r²SCAN+U+rVV10 run on LiMnPO4·6H2O (space group R3) finished: net moment = 0.00 μB/atom
r2SCAN meta-GGA run on Y2BiO3Br3 (space group C2/m) finished: density = 5.57 g/cm³, energy above competing phases = 61 meV/atom, cohesive energy = 5.07 eV/atom